Crystal, System, Functional, Remark, "Core-level O 1s binding energy (from the vacuum level of the adsorbate-free surface, calibrated to one measured line) [eV]", Core-level O 1s binding-energy shift (relative to the substrate's own line) [eV]
(-111)-oriented monoclinic ZrO2 after surface hydroxylation (4.5 × 10¹⁴ OH/cm² in bridging sites), "surface O atom (bonded to 2 Zr, and to Hf of the adsorbate; 0.4 Å below the adsorbate-free surface's top heavy atom) beside the adsorbed product of the step O-H* + O-Hf(NEtMe)3* → (O)2Hf(NEtMe)2* + HNEtMe (earlier: Hf(NEtMe)4 binds at O-H and loses NEtMe as HNEtMe), coverage = 0.75/nm2", PBEsol ΔSCF on r2SCAN+rVV10 geometries, "its lab check passed, but had no case like this; the product may have lower forms", 534.41, -0.42
"aminated monoclinic HfO2(001) (bridging NH2: 3.8 nm⁻², bridging OH: 3.8 nm⁻²)", "O atom (bonded to 2 O) of intact adsorbed O3, coverage = 0.95/nm2", PBEsol ΔSCF on r2SCAN+rVV10 geometries, "its lab check passed, but had no case like this; the surface is metastable, as it has a lower form; at best metastable, as a reacted form is lower; a bond of the surface opens; less sure, as electrons probably drifted into a level that the hole pulls down", 538.75, 3.94